r2SCAN run on C on O's site with added H near the interface of amorphous SiO2 on amorphous InGaZnO4, 2.5 Å into the amorphous InGaZnO4 from interface 2 (remark: one site in one model; includes a wider rearrangement of the stack; an unsure charge correction; the passivant doesn't stay bonded at the defect; its depth differs with its charge; not checked against measurements) finished: binding energy (positive if bound) relative to interstitial H 6.0 Å into the amorphous InGaZnO4 (Fermi level at the CBM of amorphous InGaZnO4) = -0.42 eV